First-principles data

compound & space group & case & functional & remark & highest phonon wavenumber at q = 0 (without LO–TO splitting) [cm-1] \\
\hline
ScInS2 & R3m & - & SevenNet-l3i5 (machine-learned potential) & without LO-TO splitting & 284 \\
SrH4O2Br2 & No. 12 & - & SG4 & without LO-TO splitting & 3480 \\
HfCr4Ga3 & P4/mmm & - & DFT (r2SCAN) & without LO-TO splitting & 247 \\
SrNi2Ga5 & No. 71 & - & DFT (r2SCAN) & without LO-TO splitting & 317 \\
Sc5AuAg4 & No. 123 & - & PET-OMat-S (machine-learned potential) & without LO-TO splitting & 209 \\
TiPdPb & No. 216 & - & DFT-PBEsol & without LO-TO splitting & 203 \\
KHgBr3 & No. 221 & - & DFT (LDA) & without LO-TO splitting & 175 \\
Ti4Mn & No. 87 & - & hybrid DFT (HSE06) & without LO-TO splitting & 316 \\
B2NSb & - & 2D sheet & DFT-PBEsol & without LO-TO splitting & 1127 \\
CsLiSe & No. 63 & - & PET-MAD-S 1.6+D3(BJ) (machine-learned potential) & without LO-TO splitting & 629 \\
IrCo6Ti5 & No. 65 & - & SevenNet-l3i5 (machine-learned potential) & without LO-TO splitting & 234 \\
PbH3BrClF & No. 62 & under 1 GPa & r2SCAN+D3(BJ) & without LO-TO splitting & 1945 \\
CsCuSe & Cmcm & - & PET-MAD-S 1.6+D3(BJ) (machine-learned potential) & without LO-TO splitting & 332 \\
LiZrRhSi & No. 216 & - & WC & without LO-TO splitting & 425 \\
InSbTe2 & No. 123 & - & DFT-PBEsol & without LO-TO splitting & 115 \\
MgZrPd2 & No. 123 & - & hybrid DFT (HSE06) & without LO-TO splitting & 256 \\